r²SCAN+rVV10 run on bare Ag(100) following bromine adsorption, 3.0 × 10¹⁴ cm⁻² Br added, 1.33 nm² supercell (remark: from a provisional projection) finished: mean ICOHP per Br-Ag bond, added Br with 4 Ag neighbors = -0.69 eV, mean ICOBI per Br–Ag bond, added Br with 4 Ag neighbours = 0.12